The V_Si-C_Si complex in elemental silicon-I (charge -1, spin 1/2, about Cs symmetry, nucleus: Si with 4 Si at 2.34 to 2.38 Å, 5.91 Å from the atom with the most spin, mean of 2 alike) was studied in HSE, where its net spin on the atom (in its Voronoi cell) equals 0.025 electrons, its net s spin on the atom (in its PAW sphere) equals 0.002 electrons and its net p spin on the atom (in its PAW sphere) equals 0.010 electrons.
A B_C center in 4H-carborundum (4H polytype, charge 0, spin 1/2, on the quasi-cubic site of C, about C1 symmetry, nucleus: Si with 3 C at 1.87 to 1.90 Å and 1 B at 1.99 Å, 1.99 Å from the atom with the most spin) was studied in DD-PBE0 on HSE06 geometries, where its net spin on the atom (in its Voronoi cell) equals 0.085 electrons.
The N_O-C_O complex in monoclinic hafnium(IV) oxide (charge 0, spin 1/2, on the O site with 4 Hf at a mean 2.20 Å and the O site with 3 Hf at a mean 2.08 Å, about C1 symmetry, nucleus: Hf with 6 O at 2.05 to 2.25 Å and 1 N at 2.55 Å, 3.87 Å from the atom with the most spin) was studied in DD-PBE0 on HSE06 geometries (remark: this charge is never the stable one), where its net spin on the atom (in its Voronoi cell) equals 0.016 electrons.
Within HSE, the B_Si-B_Si complex in low quartz (silicon(IV) oxide) (charge -1, spin 1/2, about C1 symmetry, nucleus: Si with 4 O at 1.59 to 1.63 Å, 3.42 Å from the atom with the most spin) is found to have a net spin on the atom (in its Voronoi cell) of 0.000 electrons and a net d spin on the atom (in its PAW sphere) of 0.001 electrons.
An Y_Si center in beta-trisilicon tetranitride (charge 0, spin 1/2, about Cs symmetry, nucleus: Si with 4 N at 1.71 to 1.75 Å, 1.73 Å from the atom with the most spin) was studied in HSE, where its net spin on the atom (in its Voronoi cell) equals -0.001 electrons, its net s spin on the atom (in its PAW sphere) equals -0.003 electrons, its net p spin on the atom (in its PAW sphere) equals -0.008 electrons and its net d spin on the atom (in its PAW sphere) equals 0.005 electrons.